crystal & space group & case & method & remark & result \\
\hline
orthorhombic ZnAl$_2$SiAs$_4$ & Pmn2$_1$, no. 31 & (1 1 0)-oriented surface & the study of adsorption in HSE06+D4 (starting from r2SCAN's structures) & - & adsorption energy ΔE_H calculated with HSE06+D4 0.57 eV \\
cubic AlV$_2$O$_4$ & - & element: H & r2SCAN meta-GGA & - & average binding energy of interstitial H -0.55 eV; relative volume change on filling with hydrogen 43.2 %; moles of H atoms taken up per mole of host formula units 4 \\
LaBiO3 & Pnma & - & HSE06 hybrid DFT & - & magnetic moment per atom 0.0 Bohr magnetons per atom \\
orthorhombic La$_2$SnO$_5$ & Pnma, no. 62 & - & HSE06 hybrid DFT & - & calculated energy gap 4.6 eV \\
trigonal Ga$_{37}$As$_{34}$ & P3, no. 143 & (11-20)-oriented surface & r2SCAN+rVV10 & - & surface energy σ 1.1 J/m2 \\
alpha-Mg$_2$V$_2$O$_7$ & - & - & HSE06 hybrid DFT & - & calculated smallest direct gap 4.79 eV \\
monoclinic CoAl$_3$ & C2/m, no. 12 & (3 1 -1)-oriented surface, NM calculation & r2SCAN meta-GGA & - & E$_{vac}$ − E$_F$ 4.3 eV \\
Ag2PbZnS4 & I-4 & (211) surface & r2SCAN+rVV10 & - & surface energy σ 0.5 J/m2 \\
monoclinic Co$_2$Ni$_5$ & C2/c, no. 15 & - & r2SCAN meta-GGA & - & magnetic moment per atom 1.1 Bohr magnetons per atom \\
tetragonal Cs$_3$Li$_2$SiSe$_2$ & P-42m, no. 111 & (0 0 1)-oriented surface & r2SCAN+rVV10 & - & ionisation energy I at the semilocal level 1.51 eV; semilocal electron affinity χ = E$_{vac}$ − E$_C$ -0.17 eV \\
tetragonal LaPS$_4$ & I4$_1$/acd, no. 142 & - & HSE06 hybrid DFT & - & calculated smallest direct gap 3.51 eV; calculated SOC-corrected band gap 3.51 eV \\
monoclinic BaAg(SO$_4$)$_2$ & C2/m, no. 12 & - & r2SCAN meta-GGA & - & volumetric mass density 4.01 g/cm³; ΔE vs. competing phases 43 meV atom⁻¹; E$_{coh}$ 4.48 eV atom⁻¹ \\
monoclinic LiTa$_4$Os$_5$ & C2/m, no. 12 & (0 1 0)-oriented surface & r2SCAN meta-GGA & - & E$_{vac}$ − E$_F$ 4.8 eV \\
Ti4Nb2HgB10O2 & P-6m2 & - & r2SCAN meta-GGA & - & magnetic moment per atom 0.0 Bohr magnetons per atom \\
triclinic CuGa$_3$TeS$_4$ & P1, no. 1 & - & r2SCAN meta-GGA & - & formation energy per atom -0.7 eV atom⁻¹ \\
orthorhombic Nb$_3$Cl$_7$ & Cmce, no. 64 & - & r2SCAN+rVV10 & - & magnetic moment per atom 0.0 Bohr magnetons per atom \\
tetragonal NaCuSe & P4/nmm, no. 129 & - & r2SCAN meta-GGA & - & formation energy per atom -0.7 eV atom⁻¹ \\
tetragonal Cr$_4$ZrN$_5$ & I4/m, no. 87 & (3 1 0)-oriented surface & GGA-PBEsol & - & surface energy σ 1.6 J/m2 \\
monoclinic Cu$_2$HgSiSeS$_3$ & Cm, no. 8 & - & r2SCAN meta-GGA & - & magnetic moment per atom 0.0 Bohr magnetons per atom \\
triclinic Ba$_5$Mo$_4$SbO$_8$F$_{21}$ & P1, no. 1 & - & HSE06 hybrid DFT & - & calculated energy gap 3.7 eV \\
cubic CaCuGe$_3$ & Pm-3n, no. 223 & (1 0 0)-oriented surface & r2SCAN meta-GGA & perhaps lowered by a distortion & surface energy σ 0.5 J/m2 \\
TiNb2S6 & P63/mcm & - & r2SCAN+rVV10 & the magnetic order is undecided & largest atomic magnetic moment 0.40 μ_B; net magnetization 0.00 T; Fermi-level spin polarization magnitude 0.00 %; energy by which FM order is favored over the best competing order -1 meV per magnetic atom \\
orthorhombic Zr$_3$TiWMnGe$_3$ & Immm, no. 71 & - & r2SCAN meta-GGA & - & magnetic moment per atom 0.0 Bohr magnetons per atom \\
MoBe2 & I4/mmm & - & r2SCAN meta-GGA & - & volume 11 A^3/atom \\
orthorhombic BeGaSiN$_3$ & C222, no. 21 & - & r2SCAN meta-GGA & - & G 154 GPa; Young's modulus 376 GPa \\
Ag6Be3Sn2MoTe11Br & Cm & - & r2SCAN+rVV10 & - & formation energy per atom -0.1 eV atom⁻¹ \\
orthorhombic Rh$_6$CdIn$_5$ & Cmmm, no. 65 & neutral indium vacancy (V$_\text{In}$) & r2SCAN meta-GGA & - & total magnetic moment difference (cell with one vacancy minus perfect cell) 0.00 μ_B \\
cubic BiGaO$_3$ & Ia-3, no. 206 & - & HSE06 hybrid DFT & - & calculated smallest direct gap 3.77 eV \\
Sc4Rh3Sn & P4/mmm & (001) surface & RPBE & - & RPBE E$_{ads}$(N$_2$, molecular) -2.55 eV \\
hexagonal Ca$_5$(PO$_4$)$_3$Br & P6$_3$/m, no. 176 & - & HSE06 hybrid DFT & - & volume 13 A^3/atom \\
tetragonal Zr$_3$Si$_2$As$_4$ & P4/nmm, no. 129 & - & r2SCAN meta-GGA & - & magnetic moment per atom 0.0 Bohr magnetons per atom \\
CaLaGaSiN4 & I-4 & - & HSE06 hybrid DFT & - & calculated smallest direct gap 4.23 eV; calculated SOC-corrected band gap 4.10 eV; volumetric mass density 5.27 g/cm³; ΔE vs. competing phases 87 meV atom⁻¹ \\